Ag2Zn5Al (I4/mmm, #139), neutral V_Ag defect, 32-atom supercell, referenced to the pure elements by DFT-PBEsol → E_form 0.4 eV
Ta2N (P-31m, #162) by hybrid DFT (HSE06) → average DOS within approximately ±0.4 eV of the Fermi level 0.270 states/eV per atom
Li2SOH2 (Pmn21, #31) by DFT-PBEsol → static k value 8
BaSrBi2Cu2S6 (Amm2) by DFT-PBEsol (remark: doubtful) → hole effective mass mh* harmonically averaged over directions 1.605 mₑ
CrMoAs2(010) surface (Pmc21, #26), t_film = 6.2 Å by DFT (LDA) → work function φ 3.8 eV
MgLa2CoC (P4/mmm, #123), Al_Co defect, 1 of 6 replaced by DFT (r2SCAN) → a-axis lattice constant 5.467 Å, unit-cell parameter c 3.718 Å, average distance from the dopant site to its 2 nearest neighbors 2.024 Å, ΔV_atom/V_atom 1.343 %
Be2SnSiP4 (I-4), (100) surface, 10.5 Å film by DFT (r2SCAN) → IP 5.1 eV
Hf2Ti3CN4 (I4mm), (110) surface, 4.4 Å film by DFT (r2SCAN) (remark: doubtful) → average DOS within approximately ±0.2 eV of the Fermi level 0.420 states/eV per atom
CuInTe2(100) surface (Pmn21, #31), t_film = 6.6 Å by DFT (LDA) → calculated direct band gap 0.541 eV [experiment: bulk CuInTe2 (chalcopyrite, I-42d): band gap 0.95 eV (298 K)]
Ca3MgO12 (C2) by DFT-PBEsol → average volume per atom 11 Å^3/atom
Sr6Rh2Ag (P-31m), (11-20) surface, 14.7 Å film by DFT (r2SCAN) → E_surf 0.6 J m-2
Ba7Al13 (P-3m1), La substituting for Ba (site 2 of 4), 1 in 14 by DFT-PBEsol → ΔE_sub -0.6 eV
ZrWN2 (P-6, #174) by LAK → average DOS within approximately ±0.4 eV of the Fermi level 0.151 states/eV per atom
CaPd4Ge2 (P42/mnm, #136), Li_Pd defect, 1 of 16 replaced by optB88-vdW → average DOS within approximately ±0.4 eV of the Fermi level 0.454 states/eV per atom
PtPd3In4 (R3) by HSE12s → average DOS within approximately ±0.4 eV of the Fermi level 0.235 states/eV per atom
CmO2 (Fm-3m), (111) surface, 9.3 Å film by hybrid DFT (HSE06) (remark: doubtful) → work function φ 6.1 eV